Calculated properties

Crystal & Symmetry & Theory & Result \\
\hline
LaMg2Bi2 & P-3m1 & r²SCAN & shear modulus 21 GPa; Young's modulus 54 GPa \\
monoclinic Ca₂Si₂Sb₃P(11-1) slab & C2 & r²SCAN & surface energy 0.52 J/m2 \\